Simulation summary

Au3Si4P4H (R3m) / PBEsol / average volume per atom: 19.9 Å^3/atom